Task: estimate the ωB97M-V//ωB97X-D3(BJ) result for the gas-phase dissociative ionization e⁻ + SiMe3(CH2tBu) → SiMe2(CH2tBu)⁺ + CH3 + 2 e⁻ (remark: not checked against measurements).
Answer: thermochemical threshold energy at 0 K 9.72 eV

Q: What does CCSD(T)//ωB97X-D3(BJ) give for electron-attachment-induced CO loss from gas-phase Cu(CO)3 giving Cu(CO)2⁻ (remark: not checked against measurements)?
A: The thermochemical threshold energy at 0 K is 0.04 eV.

Q: What does PBE0-D3(BJ)//ωB97X-D3(BJ) give for the gas-phase dissociative ionization e⁻ + Rh(CO)2(NO) → Rh(CO)2⁺ + NO + 2 e⁻ (remark: not checked against measurements; a ground state's spin is unsure)?
A: The thermochemical threshold energy at 0 K is 9.73 eV.

Q: What does CCSD(T)//ωB97X-D3(BJ) give for the gas-phase ion-pair dissociation e⁻ + CrOBr → CrO⁺ + Br⁻ + e⁻ (remark: not checked against measurements; some of this molecule's thresholds have a large triples correction; spin-contaminated)?
A: The thermochemical threshold energy at 0 K is 8.72 eV.

Task: estimate the PBE0-D3(BJ)//ωB97X-D3(BJ) result for the gas-phase dissociative electron attachment e⁻ + InMe(OtBu) → InMe + OtBu⁻ (remark: not checked against measurements).
Answer: thermochemical threshold energy at 0 K 0.23 eV

Q: What does ωB97M-V//ωB97X-D3(BJ) give for the gas-phase dissociative ionization e⁻ + PH2(NHMe) → PH(NHMe) + H⁺ + 2 e⁻ (remark: not checked against measurements)?
A: The thermochemical threshold energy at 0 K is 16.65 eV.

Q: What does ωB97M-V//ωB97X-D3(BJ) give for dissociative electron attachment to gas-phase PS producing P⁻ and S (remark: not checked against measurements)?
A: The thermochemical threshold energy at 0 K is 3.83 eV.

Q: What does ωB97M-V//ωB97X-D3(BJ) give for the gas-phase dissociative ionization e⁻ + Si(NMe2)2(OiPr) → Si(NMe2)2⁺ + OiPr + 2 e⁻ (remark: not checked against measurements)?
A: The thermochemical threshold energy at 0 K is 10.40 eV.

Task: estimate the ωB97M-V//ωB97X-D3(BJ) result for the gas-phase dissociative electron attachment e⁻ + Si(iPr)4 → Si(iPr)3 + iPr⁻ (remark: not checked against measurements).
Answer: thermochemical threshold energy at 0 K 3.87 eV

Q: What does PBE0-D3(BJ)//ωB97X-D3(BJ) give for the electron-induced loss of a singly charged fluorine cation from gas-phase RhF2(NH2) leaving neutral RhF(NH2) and 2 free electrons (remark: not checked against measurements; a ground state's spin is unsure)?
A: The thermochemical threshold energy at 0 K is 20.85 eV.

Q: What does CCSD(T)//ωB97X-D3(BJ) give for the gas-phase dissociative electron attachment e⁻ + AlMe2(OMe) → AlMe2⁻ + OCH3 (remark: not checked against measurements)?
A: The thermochemical threshold energy at 0 K is 4.11 eV.

Task: estimate the CCSD(T)//ωB97X-D3(BJ) result for the gas-phase dissociative electron attachment e⁻ + OCH3 → CH3 + O⁻ (parent molecule: methoxy radical) (remark: not checked against measurements).
Answer: thermochemical threshold energy at 0 K 2.37 eV

Q: What does B2GP-PLYP-D3(BJ)//ωB97X-D3(BJ) give for the ion-pair dissociation channel e⁻ + Mn2(CO)10 → Mn(CO)5⁻ + Mn(CO)5⁺ + e⁻ (gas phase) (remark: not checked against measurements)?
A: The thermochemical threshold energy at 0 K is 6.87 eV.

Task: estimate the PBE0-D3(BJ)//ωB97X-D3(BJ) result for the gas-phase ion-pair dissociation e⁻ + AlCl(OH2) → Al(OH2)⁺ + Cl⁻ + e⁻ (remark: not checked against measurements).
Answer: thermochemical threshold energy at 0 K 6.74 eV

Task: estimate the B2GP-PLYP-D3(BJ)//ωB97X-D3(BJ) result for electron-impact cracking of HfF3 gas to HfF2⁺ + F + 2e⁻ (remark: not checked against measurements).
Answer: thermochemical threshold energy at 0 K 14.38 eV

Q: What does PBE0-D3(BJ)//ωB97X-D3(BJ) give for the NH2⁻ + Ir(NH2)2 fragmentation channel in DEA to gaseous Ir(NH2)3 (remark: not checked against measurements; includes a large, rough spin-orbit shift)?
A: The thermochemical threshold energy at 0 K is 2.89 eV.